{"formula": "*SiBr₃N(CH₃)₂ → *N(CH₃)₂ + *SiBr₃ on the Si-terminated (111) facet of C54-TiSi₂", "xc": "optB88-vdW//rev-vdW-DF2", "remark": "the same calculation in rev-vdW-DF2 missed its lab check; a lower path, on which other bonds change too, may exist; only an estimate, as no saddle converged; further bonds break past the saddle", "activation barrier relative to the adsorbed reactant [eV]": 1.06, "ETS relative to the gas-phase reactant [eV]": 0.20}
{"formula": "tin-doped tetragonal-phase Hf₀.₅Zr₀.₅O₂ (P42/nmc), doping level 6.25% of cation sites", "case": "fully relaxed Hf₁₅Zr₁₅Sn₂O₆₄ supercell, one special quasi-random structure", "xc": "r²SCAN+rVV10", "mean atomic charge of Sn from Bader analysis [e]": 2.58, "mean atomic charge of Hf from Bader analysis [e]": 2.73, "mean atomic charge of Zr from Bader analysis [e]": 2.70, "mean atomic charge of O from Bader analysis [e]": -1.35}
{"formula": "single Cu adatom on one layer of pseudomorphic Ag on Mo(110)", "xc": "r²SCAN+rVV10", "remark": "the clean slab's structure differs between functionals; the added element's arrangement is assumed", "d_min(adatom–Ag) at the saddle point of the lowest-energy hopping path [Å]": 2.46, "adatom z coordinate at the saddle point of the easiest hop, with the clean surface's topmost atom at z = 0 [Å]": 1.92, "Bader partial charge at the lowest-barrier hop's transition state [e]": 0.04, "abs(μ_spin) on the adatom (Hirshfeld, easiest-hop saddle) [μB]": 0.00}
{"formula": "baddeleyite (zirconium(IV) oxide)", "case": "fluorine–hydrogen defect pair (Fᵢ–Hᵢ), charge -1, spin 1/2, about C1 symmetry, nucleus: Zr with 7 O at 2.11 to 2.30 Å and 1 H at 2.43 Å, with the most spin", "xc": "HSE06", "remark": "hardly checked against measurements for such a metal; this charge is never the stable one; much of the isotropic part may be the PAW potential's error; the isotropic part is numerically unsure by about 3 MHz; the orbital term is left out, and may be large; the isotropic part lacks core polarization", "smallest-magnitude principal value of the ⁹¹Zr hyperfine tensor [MHz]": 43.2, "A(⁹¹Zr) principal value (middle in magnitude) [MHz]": 66.4, "⁹¹Zr hyperfine interaction tensor eigenvalue of greatest magnitude [MHz]": 83.4}
{"formula": "Si(100)-(2×1), with one H on each dimer atom", "case": "bis(ethylcyclopentadienyl)ruthenium adsorbed on a full inhibitor layer of butylphosphonic acid (bound by BuPO3H2 + H* → PC4H10O3* + H2; 5.1 per nm²), 1.18 nm² cell", "xc": "HSE06-D3(BJ)//r²SCAN+rVV10", "remark": "not checked against measurements", "molecular E_ads, negative for exothermic adsorption [eV]": -0.61}
{"formula": "CrB-type tantalum monoboride", "xc": "r2SCAN", "remark": "not checked against measurements", "areal ballistic conductance for transport normal to the (001) plane [×10¹⁵ S/m²]": 0.560, "areal ballistic conductance for transport normal to the (100) plane [×10¹⁵ S/m²]": 0.446, "areal ballistic conductance for transport normal to the (010) plane [×10¹⁵ S/m²]": 0.553, "areal ballistic conductance for transport normal to the (110) plane [×10¹⁵ S/m²]": 0.463, "areal ballistic conductance for transport normal to the (101) plane [×10¹⁵ S/m²]": 0.489, "areal ballistic conductance for transport normal to the (011) plane [×10¹⁵ S/m²]": 0.562}
{"formula": "m-hafnium(IV) oxide", "case": "molybdenum interstitial, spin-polarized, total moment 1 μB at charge state -1 and 0 μB at charge state -2", "xc": "HISS", "remark": "this method missed its lab check", "(1−/2−) thermodynamic transition level above the valence band edge [eV]": 6.15, "(1−/2−) thermodynamic transition level below the conduction band edge [eV]": 0.43}
{"formula": "scandium-doped tetragonal Hf₀.₅Zr₀.₅O₂ (space group P42/nmc) with Sc on 12.5% of its cation sites and compensating vacancies on 3.12% of its O sites", "case": "epitaxially strained to the (111) plane of the polar phase at +2% biaxial strain, in its own lowest-energy orientation, single Hf₁₄Zr₁₄Sc₄O₆₂ SQS", "xc": "LDA", "remark": "not checked against measurements; the tetragonal cell is distorted, and is tetragonal only on average", "short lattice constant of the pseudocubic cell [Å]": 5.049, "length of the middle pseudocubic axis [Å]": 5.064, "largest of the three pseudocubic cell lengths [Å]": 5.109}
{"formula": "amorphous Al₂O₃ surface bearing 7.2 OH groups per nm²", "case": "pyridine adsorbed, 10 Pa gas pressure, 1.11 nm² cell", "xc": "transition-state theory on optB88-vdW//r²SCAN+rVV10", "remark": "not checked against measurements; includes a surface proton's move; one patch of a glass that a learned potential made; the slab has a lower form", "log10 of the equilibrium fractional coverage of the molecular (non-dissociated) precursor state at 250 °C, ignoring its reactions": -0.2}
{"formula": "Rh(111) surface covered with Me-amd ligands", "case": "1.57 nm² cell, Me-amd: N,N'-dimethylacetamidinate", "xc": "rev-vdW-DF2", "eΦ at an adsorbate coverage of 0.6 per nm² [eV]": 4.47, "average QTAIM (Bader) charge per adsorbate at 0.6 nm⁻² [e]": -0.21, "eΦ at an adsorbate coverage of 1.3 per nm² [eV]": 3.85, "average QTAIM (Bader) charge per adsorbate at 1.3 nm⁻² [e]": -0.27, "eΦ at an adsorbate coverage of 1.9 per nm² [eV]": 3.41, "average QTAIM (Bader) charge per adsorbate at 1.9 nm⁻² [e]": -0.31}
{"formula": "aqueous cleavage of the Si-O bond of Si(OSiH3)2(CH3)-OSiH3 (a cluster model of a low-k organosilicate) by H2O2 (keeping its O-O bond)", "case": "explicit solvation by 3 further H2O, 1 mol dm⁻³ etchant, by an associative mechanism", "xc": "ωB97M-V/SMD//B3LYP-D4", "remark": "this method missed its lab check", "ΔG‡ at 25 °C (maximum rise in G from the reactants or any prior minimum) [kJ/mol]": 110.8, "log10(k_Eyring/s⁻¹) per bond at 25 °C with 1 mol/L etchant": -6.6, "log10 of the bimolecular Eyring rate constant per bond (L mol⁻¹ s⁻¹, 25 °C, dilute limit)": -6.6}
{"formula": "transition state for the gas-phase protolysis reaction TiBr₄ + HI → TiBr₃I + HBr", "case": "on the singlet potential energy surface", "xc": "ωB97X-D3(BJ)", "r_Ti–Br (breaking bond) [Å]": 2.57, "Ti-Br Mayer bond order (breaking bond)": 0.73, "r_H–I (breaking bond) [Å]": 1.82, "H-I Mayer bond order (breaking bond)": 0.54, "bond-forming Ti···I distance [Å]": 2.81, "Mayer bond order of the developing titanium–iodine bond": 0.71}
{"formula": "gas-phase reaction Si(NMe2)4 → SiH(NMe2)3 + MeN=CH2", "xc": "PBE0-D3(BJ)", "remark": "not checked against measurements", "enthalpy of activation at 298 K (one step) [kJ/mol]": 324.2, "ΔS^‡ for one step at 298 K, 1 bar [J/(mol K)]": -6}
{"formula": "Mo₂N (dimolybdenum nitride)", "sg": "I4₁/amd", "case": "Taᵢ diffusion", "xc": "r2SCAN", "remark": "not checked against measurements; the host's order may not be its lowest; the perfect host can distort, which makes this less sure; the whole cell distorts, so it may depend on the cell's size; a lower, rearranged form of the interstitial may be missing", "E_int − E_min, with E_int for the true interstitial and E_min for the lowest-energy form, on a host site [eV]": 0.88}
{"formula": "Si₃N₄ (trisilicon tetranitride)", "sg": "P6₃/m", "case": "β-Si₃N₄ structure, uniaxial strain perpendicular to (0001), in-plane lattice parameters fixed", "xc": "r2SCAN", "normal stress σ along the in-plane [21̄1̄0] direction at the highest point of the stress-strain curve (σ > 0 in tension) [GPa]": 16.4, "tension-positive in-plane direct stress at right angles to [21̄1̄0] at the highest stress reached [GPa]": 16.4, "smallest silicon–nitrogen separation at maximum stress between atoms that were neighbours at zero strain [Å]": 1.73, "longest Si-N distance at maximum stress among pairs that are neighbours in the undeformed lattice [Å]": 2.04}
{"formula": "AlH(CH₃)Cl* → AlH(CH₃)* + Cl* on the Al-terminated θ-CuAl₂(001) surface", "xc": "rev-vdW-DF2", "remark": "this method puts whole depositions too far uphill", "ΔE_rxn (species adsorbed separately) [eV]": 0.14}
{"formula": "RuSi", "sg": "Pm-3m", "case": "randomly placed Si vacancies, 6.1 per 100 lattice sites, or 12% of the Si sites, atoms at rest, averaged over directions", "xc": "r²SCAN + Kubo-Greenwood on PBEsol geometries", "remark": "not checked against measurements; over 15% unsure, as the sampled cells differ", "ρ_res [micro-ohm cm]": 37.3, "residual resistivity per unit defect concentration [μΩ cm per % of sites]": 6.1}
{"formula": "amorphous In-Ga-O with In:Ga = 2:1", "case": "O atom (bonded to 3 In and 1 Ga; 3.23 Å from the defect) at an O vacancy (charge 0; the missing O was bonded to 1 In and 2 Ga; nearest metals Ga at 2.0 Å, In at 2.1 Å, Ga at 2.3 Å, In at 2.4 Å and In at 3.2 Å)", "xc": "LAK on r²SCAN geometries", "remark": "such values missed their lab check; a learned potential made the glass", "¹⁷O QCC (C_Q) [MHz]": -2.16}
{"formula": "gaseous BMe(OMe)⁻", "case": "anion of: methoxo(methyl)boron", "xc": "ωB97M-V//ωB97X-D3(BJ)", "spin multiplicity of the ground state": 1}
{"formula": "ZnInGaO₄ (IGZO)", "sg": "R3m", "case": "sodium substitutional on zinc, ordered host, 1×10²⁰ defects per cm³ in charge state -1, excluding free-carrier scattering", "xc": "PBEsol (partly with r²SCAN force constants) + T-matrix and Boltzmann transport", "remark": "the same calculation in r2SCAN missed its lab check on dopants that give free carriers; the defect's scattering is probably a little low; the change in the bonds probably reaches beyond the atoms calculated; the real, disordered material conducts heat much less well", "mode-averaged phonon-defect scattering rate at ν = 0.5 THz [ns⁻¹]": 0.017, "mode-averaged phonon-defect scattering rate at ν = 1 THz [ns⁻¹]": 0.23, "mode-averaged phonon-defect scattering rate at ν = 1.5 THz [ns⁻¹]": 1.3, "mode-averaged phonon-defect scattering rate at ν = 2 THz [ns⁻¹]": 2.8, "mode-averaged phonon-defect scattering rate at ν = 3 THz [ns⁻¹]": 16, "mode-averaged phonon-defect scattering rate at ν = 4 THz [ns⁻¹]": 20}
{"formula": "aqueous complexation reaction [Al(H₂O)₆]³⁺ + C₇H₅O₂⁻ = [Al(C₇H₅O₂)(H₂O)₅]²⁺ + H₂O", "case": "ligand, in any protonation state: benzoate", "xc": "r²SCAN-D4/SMD//B3LYP-D4 with no outer waters", "remark": "the same calculation in ωB97M-V/SMD missed its lab check; the method's mean absolute error on like measurements is 8.8 log units", "log₁₀ K_bind (25 °C)": 13.7}
{"formula": "GaAs (gallium monoarsenide)", "sg": "F4̄3m", "case": "(111)[112̄] shear with a fixed superimposed hydrostatic pressure of 4 GPa, other stresses relaxed to their hydrostatic values, stress and strain in excess of the hydrostatic preload", "xc": "r2SCAN", "ΔH_strain at 1.4% shear strain [meV per atom]": 0.5, "ΔH_strain at 3.5% shear strain [meV per atom]": 3.2, "ΔH_strain at 7% shear strain [meV per atom]": 12.3, "ΔH_strain at 10.5% shear strain [meV per atom]": 26.6, "ΔH_strain at 14% shear strain [meV per atom]": 45.4, "ΔH_strain at 17.5% shear strain [meV per atom]": 67.8}
{"formula": "Ne + Ag system (two neutral atoms in free space)", "case": "lowest state identified, atoms colliding head-on, vs. initial relative kinetic energy", "xc": "scalar-relativistic CCSD(T)", "remark": "not checked against measurements", "turning-point distance for a collision energy of 1 eV [Å]": 2.038, "turning-point distance for a collision energy of 3 eV [Å]": 1.750, "turning-point distance for a collision energy of 10 eV [Å]": 1.464, "turning-point distance for a collision energy of 30 eV [Å]": 1.219, "turning-point distance for a collision energy of 100 eV [Å]": 0.946, "turning-point distance for a collision energy of 300 eV [Å]": 0.706}
{"formula": "α-cristobalite SiO₂(101) surface with 4.9 single silanol groups per nm²", "case": "C atom (in C10H12HfLaO3; bonded to H, 2 C and La; one of 10 alike) of the adsorbed product of the step Hf-O-H* + LaCp3 → Hf-O-La(C5H5)2* + CpH (earlier: HfCl4 binds at O-H and loses Cl as HCl, then H2O replaces the grafted group's Cl with OH, releasing HCl (three times)), coverage = 0.61/nm2", "xc": "r²SCAN ΔSCF on r²SCAN+rVV10 geometries", "remark": "not checked against measurements; the product may have lower forms", "initial-state part of the C 1s shift (relative to C bonded to H, 2 C and La in gaseous LaCp3) [eV]": 0.64}
{"formula": "acetic acid adsorbed on bare CoSi2(111), ending in a Si-Co-Si trilayer", "case": "molecularly adsorbed at 0.91 per nm²", "xc": "r²SCAN+rVV10", "remark": "not checked against measurements; at best metastable, as a reacted form is lower in r2SCAN+rVV10", "adsorption energy E_ads (negative = exothermic) [eV]": -1.04}
{"formula": "free-standing (111) slab of polar orthorhombic (Pca21) Hf₀.₅Zr₀.₅O₂ with 4 cation layers", "case": "P ∥ c, alternating Hf/Zr planes, 4 H₂O(ads) per face and 1 H⁺ moved (P+ face → P− face) per 45 Å²", "xc": "PBEsol on r²SCAN+rVV10 geometries", "remark": "not checked against measurements", "E_surf (mean of both faces, relative to the crystal and free H2O at 0 K) [J m⁻²]": -0.39, "energy measured from the monoclinic (P21/c) bulk and a reservoir of free H₂O at 0 K [meV per cation]": -82.4, "E(parent bulk) − E(monoclinic P21/c bulk) [meV per cation]": 55.2, "cumulative H₂O adsorption energy per cell on the initially bare film (negative if energetically favoured) [eV]": -9.689}
{"formula": "FE KNbO₃ (tetragonal, P4mm, (001) orientation) contacted on both sides by VN(001) electrodes shorted together", "case": "17 cation planes thick, ending in KO, rock-salt VN strained to fit the film, abrupt single-domain model, polarity named as it started", "xc": "LDA on r²SCAN+rVV10 geometries", "remark": "the same calculation in HSE06 missed its lab check; the film lost most of its polarization as it relaxed; carriers spilled into the film in r2SCAN+rVV10, so barriers and fields reflect a pinned band edge, not the interface; rough, as the potential in the film isn't linear", "EC − EF at the interface that the polarisation points away from [eV]": -0.55, "electron Schottky barrier height with polarization pointing toward the interface [eV]": -0.58, "p-type Schottky barrier with polarisation pointing away from the interface [eV]": 2.03, "hole Schottky barrier height with polarization pointing toward the interface [eV]": 2.05}
{"formula": "amorphous Si₄O₅N₂ network", "case": "reaction Si-O + NH3 → Si-NH2 + H-O of one molecule with one Si-O bond, lowest value found among bonds of this type", "xc": "r²SCAN+rVV10", "remark": "barely checked against measurements; a learned potential made the glass; probably about 0.2 eV too low, to judge by coupled cluster on molecules", "ETS (vs. free gas + empty glass) [eV]": 0.22}
{"formula": "a single Nb adatom on bare θ-TaN(0001), ending in Ta", "xc": "transition-state theory on rev-vdW-DF2", "remark": "the same calculation in r2SCAN+rVV10 missed its lab check on barriers", "site-to-site jump frequency per path along the easiest direction at 25 °C [s⁻¹]": 6.5e+09, "site-to-site jump frequency per path along the easiest direction at 100 °C [s⁻¹]": 2e+10, "site-to-site jump frequency per path along the easiest direction at 250 °C [s⁻¹]": 7e+10}
{"formula": "the reaction Al(CH3)3Br* → Al(CH3)2Br* + CH3* on Al-terminated Al3Ti(110)", "xc": "rev-vdW-DF2", "remark": "this method puts whole depositions too far uphill; an adsorbate has partly split", "ΔE_rxn (species adsorbed separately) [eV]": -0.34}
{"formula": "gaseous BiBr2", "case": "name: bismuth dibromide", "xc": "ωB97M-V//ωB97X-D3(BJ)", "remark": "not checked against measurements", "ionization energy without geometry relaxation [eV]": 8.22, "IP_ad [eV]": 8.16, "EA_vert [eV]": 2.13, "electron affinity (adiabatic) [eV]": 2.48, "vertical detachment energy of the anion [eV]": 3.56}
{"formula": "freestanding ZnO thin film with (110) surfaces and 7 cation layers derived from the Fm-3m rocksalt structure", "case": "before adsorption", "xc": "r²SCAN+rVV10", "remark": "not checked against measurements; it may have no barrier to the lower form; only metastable", "effective coordination number (ECN) in cation layer 1 from the surface, top and bottom averaged": 3.9, "effective coordination number (ECN) in cation layer 2 from the surface, top and bottom averaged": 5.8, "effective coordination number (ECN) in cation layer 3 from the surface, top and bottom averaged": 6.0, "effective coordination number (ECN) in cation layer 4 from the surface, top and bottom averaged": 6.0}